Calculations on gaseous RuF (name: ruthenium monofluoride) with ωB97M-V//ωB97X-D3(BJ) yield a ΔE_relax (cation, neutral geometry → cation geometry) of -0.11 eV. Calculations on gaseous Ga(allyl)Me (name: (allyl)(methyl)gallium) with ωB97M-V//ωB97X-D3(BJ) yield a ΔE_relax (cation, neutral geometry → cation geometry) of -1.03 eV and an E(anion//anion) − E(anion//neutral) of -0.40 eV. Calculations on gaseous CF2ClI (name: chlorodifluoroiodomethane) with ωB97M-V//ωB97X-D3(BJ) yield a ΔE_relax (cation, neutral geometry → cation geometry) of -0.23 eV and an E(anion//anion) − E(anion//neutral) of -1.18 eV. Calculations on gaseous Nb(O)Me3 (name: trimethyloxoniobium) with ωB97M-V//ωB97X-D3(BJ) yield a ΔE_relax (cation, neutral geometry → cation geometry) of -0.84 eV and an E(anion//anion) − E(anion//neutral) of -0.57 eV. Calculations on gaseous TiCl3 (name: titanium trichloride) with ωB97M-V//ωB97X-D3(BJ) yield a ΔE_relax (cation, neutral geometry → cation geometry) of -0.29 eV and an E(anion//anion) − E(anion//neutral) of -0.47 eV. With ωB97M-V//ωB97X-D3(BJ), we obtain for gaseous Ti(NMe2)2 (name: bis(dimethylamido)titanium) a ΔE_relax (cation, neutral geometry → cation geometry) of -0.13 eV. With ωB97M-V//ωB97X-D3(BJ), we obtain for gaseous RuF2(OH) (name: difluoro(hydroxo)ruthenium) a ΔE_relax (cation, neutral geometry → cation geometry) of -0.68 eV. Calculations on gaseous ZrCl3(OAc) (name: (acetato)trichlorozirconium) with ωB97M-V//ωB97X-D3(BJ) yield a ΔE_relax (cation, neutral geometry → cation geometry) of -1.02 eV and an E(anion//anion) − E(anion//neutral) of -0.48 eV. Calculations on gaseous P(O)H (name: hydridooxophosphorus) with ωB97M-V//ωB97X-D3(BJ) yield a ΔE_relax (cation, neutral geometry → cation geometry) of -0.01 eV and an E(anion//anion) − E(anion//neutral) of -0.10 eV. With ωB97M-V//ωB97X-D3(BJ), we obtain for gaseous FeCp (name: (cyclopentadienyl)iron) (remark: a ground state's spin is unsure) a ΔE_relax (cation, neutral geometry → cation geometry) of -0.16 eV and an E(anion//anion) − E(anion//neutral) of -0.06 eV. With ωB97M-V//ωB97X-D3(BJ), we obtain for gaseous ZnF(NH2) (name: amidofluorozinc) a ΔE_relax (cation, neutral geometry → cation geometry) of -0.42 eV. With ωB97M-V//ωB97X-D3(BJ), we obtain for gaseous GeCl2(NEt2) (name: dichloro(diethylamido)germanium) (remark: spin-contaminated; the ion is at best metastable) a ΔE_relax (cation, neutral geometry → cation geometry) of -0.92 eV.